Simulation summary

According to DFT-LDA, triclinic Al4S4IClBr2 in P1 (remark: doubtful: it includes the strain energy of another functional's geometry) has an energy of mixing from Al2S2ClBr and Al2S2IBr in the Cm structure of -1.257 meV/atom.